* monoclinic Cu<sub>2</sub>Ac<sub>3</sub>Si<sub>4</sub> (C2/m): DFT (r2SCAN) modulus of rigidity 56 GPa, elastic modulus (E) 137 GPa
* monoclinic Cu<sub>2</sub>SiTe<sub>3</sub> (Cc): r2SCAN+rVV10 ρ<sub>calc</sub> 5.82 g/cm^3, energy relative to the most stable decomposition products 21 meV/atom, atomisation energy per atom 3.52 eV atom⁻¹; vs experimental value: Cu2SiTe3 (phase not stated): density = 5.47 g/cm³